DFT results

β-thallium tellurite, point defect Al$_{i}$; the study of a defect in DD-RSH-CAM (with r2SCAN+rVV10's lattice and size correction); min(E$_T$ − E$_V$, E$_C$ − E$_T$) for the deepest defect level in DD-RSH-CAM 0.86 eV
UAu$_4$ (space group I4/m, #87); r2SCAN meta-GGA; ρ 16.86 g cm⁻³; decomposition energy (negative if stable) -29 meV per atom; cohesive energy E$_c$ 4.20 eV/atom; DOS at the Fermi level 0.39 per eV per atom
Fe$_2$O(PO$_4$) (space group C2/c, #15); r2SCAN+U; ΔG_OH* 0.07 eV; OER overpotential 1.24 V; free energy change from *OH to *O 2.47 eV
ZnGaAsS (space group R3m), (11-20) surface; band alignment in G0W0 (on r2SCAN's bands); IP (G0W0) 6.06 eV; E$_{vac}$ − E$_{CBM}$ (G_0W_0) 3.83 eV; G0W0 driving force for photocatalytic hydrogen evolution at pH 7 0.20 eV; hole driving force for water oxidation (G0W0, pH 7) 0.80 eV; min(HER margin, OER margin) at pH = 7 (G0W0, lowest-energy facet) 0.20 eV